- Ir diffusion along the Σ5(210)[001] STGB in fcc Rh: r²SCAN (remark: this method missed its lab check) Q ∥ [001] (incl. any defect formation) 2.22 eV, Q ∥ [12̄0] (incl. any defect formation) 2.53 eV
- Si diffusion along the [12̄10] symmetric tilt boundary with a (101̄3) boundary plane in hcp Ru: r²SCAN (remark: this method missed its lab check) Q ∥ [12̄10] (incl. any defect formation) 3.06 eV, Q ∥ [303̄2̄] (incl. any defect formation) 4.47 eV, activation energy in the easiest direction minus the bulk value -1.26 eV, Qgb,min − Q_bulk + E_seg -1.96 eV